We ran r2SCAN on Zn2GeS4 (I-42m, No. 121) and found that its mass density is 3.70 g/cc, its E_compound − E_competing phases is 7 meV per atom and its atomization energy per atom is 3.39 eV/atom.